Within B3LYP-D4/C-PCM with no outer waters, aqueous [TeO2(C2H4NO2)2(OH)]⁻ (distorted octahedral, singlet, ligand bound by 2 amine N and 1 carboxyl O; ligand, in any protonation state: glycinate) is found to have a distance from the Te center to the coordinated carboxyl oxygen of 2.148 Å, a minimum Te–N_amine distance of 2.258 Å, a maximum Te–N_amine distance of 2.286 Å, a bond length R(Te–O_oxo) of 1.851 Å and a length of the Te–O(H) bond of 1.994 Å.